First-principles data

Calculations on H (one atom) on suspended graphene containing a divacancy with r²SCAN+rVV10 (remark: a trap on the path costs more to leave; only between two bound sites, not for getting free; leaving the opening costs more) yield a zero-point-energy correction to the through-sheet barrier measured from the adsorption minimum of -0.05 eV.